Simulation summary

## trigonal ordered InP0.5Sb0.5 (space group P3m1, No. 156), +1.5% uniaxial strain along [0001], other dimensions held
LDA results
ΔE vs. the undeformed cell: 2.235 meV per atom
tension-positive uniaxial stress: 1.618 GPa

## orthorhombic In2AlAs2Sb (space group Imm2, No. 44), -2% uniaxial strain along [001]
PBE+D3 results
ΔE vs. the undeformed cell: 1.653 meV per atom
tension-positive uniaxial stress: -0.891 GPa